Calculated properties

Q: What does GGA-PBEsol give for cubic LiTiPtGa (space group F-43m) (lattice fixed to that of LiZrPtGa)?
A: The conduction-band effective mass is 0.80 m_e.

Q: What does LDA+U give for Cs2UO2Cl4 (space group C2/m) (+1.5% biaxial strain in the (001) plane) (remark: doubtful)?
A: The conduction-band effective mass is 8.35 m_e.

Q: What does mBEEF give for orthorhombic Lu3NbO7 (space group Pnma) (remark: doubtful)?
A: The conduction-band effective mass is 2.35 m_e.

Task: estimate the r2SCAN+D3(BJ) result for orthorhombic C2Br3N (space group Cmc2_1) (at 3 gigapascals).
Answer: conduction-band effective mass 0.96 m_e

Task: estimate the r²SCAN result for orthorhombic aluminum selenide (space group Pna2_1) (remark: doubtful).
Answer: conduction-band effective mass 0.17 m_e

Q: What does r²SCAN give for monoclinic Li5SbO5 (space group C2/m) (lattice fixed to that of Li5BiO5)?
A: The conduction-band effective mass is 0.55 m_e.

Task: estimate the r²SCAN result for tetragonal CdHfN2 (space group I4_1/amd).
Answer: conduction-band effective mass 0.23 m_e

Task: estimate the M06-SX result for Ac2SeTeF2 (space group P-3m1).
Answer: conduction-band effective mass 0.31 m_e

Q: What does WC give for rock-salt barium oxide (+4.5% shear, axes [001] and [110]) (remark: doubtful)?
A: The conduction-band effective mass is 0.50 m_e.
Measurements on unstrained BaO (phase not stated) find an electron mass of 0.59 m_e (600 K, Hall mobility).

Task: estimate the WC result for orthorhombic ordered MgSe0.125Te0.875 (space group Fmm2) (-0.75% isotropic strain within the (100) plane).
Answer: conduction-band effective mass 0.17 m_e

Task: estimate the rVV10 result for monoclinic C2H4N2Te2 (space group P2_1/c).
Answer: conduction-band effective mass 1.16 m_e

Task: estimate the rVV10 result for triclinic C32H22Br2O2 (space group P-1) (remark: doubtful).
Answer: conduction-band effective mass 3.29 m_e

Q: What does HSE06 give for orthorhombic Al5GaP5As (space group Pmm2) (+6.75% shear, axes [001] and [010])?
A: The conduction-band effective mass is 0.32 m_e.

Q: What does TASK give for orthorhombic Pb3SnSe3Te (space group Amm2) (remark: doubtful)?
A: The conduction-band effective mass is 0.17 m_e.

Q: What does GGA-PBEsol give for rhombohedral LuSF (space group R-3m)?
A: The conduction-band effective mass is 0.52 m_e.

Q: What does r2SCAN+D3(BJ) give for C4H4Cl2 (space group P-1)?
A: The conduction-band effective mass is 1.24 m_e.

Task: estimate the optB88-vdW result for rhombohedral ordered CuAl0.5In0.5O2 (space group R-3m).
Answer: conduction-band effective mass 0.60 m_e

Q: What does SCAN+rVV10 give for ZrGeO4 (space group I41/amd)?
A: The conduction-band effective mass is 0.59 m_e.

Task: estimate the r2SCAN+D3(BJ) result for monoclinic C3H3ClN2O3 (space group P2_1/m).
Answer: conduction-band effective mass 4.16 m_e

Task: estimate the LAK result for monoclinic bismuth selenoiodide (space group P2_1/m) (+1% isotropic strain within the (100) plane).
Answer: conduction-band effective mass 0.27 m_e

Q: What does r²SCAN give for monoclinic Zn4AtI7 (space group Cm) (remark: doubtful)?
A: The conduction-band effective mass is 0.40 m_e.

Task: estimate the optB86b-vdW result for tetragonal Na2TlNbO4 (space group I-42m) (+1% isotropic strain within the (110) plane).
Answer: conduction-band effective mass 0.67 m_e

Task: estimate the HSE06 result for rhombohedral silver gallium sulfide (space group R-3m) (+0.75% shear, axes [11-20] and [1-100]) (remark: doubtful).
Answer: conduction-band effective mass 0.33 m_e

Q: What does r2SCAN+rVV10 give for tetragonal In2SnF4 (space group I4/mmm)?
A: The conduction-band effective mass is 0.27 m_e.

Task: estimate the GGA-PBEsol result for rhombohedral LiBrF6 (space group R-3m).
Answer: conduction-band effective mass 2.62 m_e

Q: What does rVV10 give for C10H4Cl2N2S (space group P-1) (at 3 GPa) (remark: doubtful)?
A: The conduction-band effective mass is 1.56 m_e.

Task: estimate the GGA-PBEsol result for orthorhombic HgAs2 (space group Pna2_1) (lattice fixed to that of ZnAs2).
Answer: conduction-band effective mass 0.11 m_e

Q: What does r²SCAN give for monoclinic Ca2CdO3 (space group C2/c)?
A: The conduction-band effective mass is 0.34 m_e.

Task: estimate the SCAN result for trigonal magnesium orthotitanate (space group P-3m1) (remark: doubtful).
Answer: conduction-band effective mass 3.91 m_e

Q: What does HSE06 give for monoclinic CsRbAgAs (space group P2_1/m) (lattice fixed to that of CsRbAgSb)?
A: The conduction-band effective mass is 0.23 m_e.

Task: estimate the r2SCAN+rVV10 result for orthorhombic ordered Mo0.25W0.75Te2 (space group Imm2) (+2% isotropic strain within the (010) plane).
Answer: conduction-band effective mass 0.55 m_e

Q: What does GGA-PBEsol give for brookite TiO2 (space group Pbca) (-0.75% biaxial strain in the (001) plane)?
A: The conduction-band effective mass is 1.30 m_e.
As measured, unstrained TiO2 (anatase, I41/amd) has an electron mass of 1 m_e (single crystal).